N2 Si1 Sr1 (I-42d, #122)
functional: MS0
electron effective mass: 1.07 m_e

BaZrV2O8 (P-3m1)
functional: DFT-r2SCAN
remark: doubtful
hole mass (harmonic mean over directions): 2.119 m_e